Task: estimate the transition-state theory on r2SCAN+rVV10 result for the NO + holey h-BN system (one molecule on a free-standing single layer, six atoms of one ring removed, 6 rim atoms bearing one H apiece) (remark: not checked against measurements; the molecule can also react with the sheet; rough, by a factor of ten or more; no tunnelling).
Answer: log10 of the rate of crossing the barrier through the sheet in s⁻¹ (per opening, from the gas at 1 bar, 25 °C) -14.3, log10 of the prefactor for crossing the barrier through the sheet in s⁻¹ (per opening, from the gas at 1 bar, 25 °C) 4.5, log10 of the rate of crossing the barrier through the sheet in s⁻¹ (per opening, from the gas at 1 bar, 400 °C) -3.3 and log10 of the prefactor for crossing the barrier through the sheet in s⁻¹ (per opening, from the gas at 1 bar, 400 °C) 5.0